First-principles data

[PBEsol] Ba1 O6 Pb1 Ti2 in Amm2 (remark: doubtful): m_h* (harmonic average over directions) = 0.921 m_0
[SCAN+rVV10] Cd2Zn3Te5 in I-4m2: m_h* (harmonic average over directions) = 0.195 m_0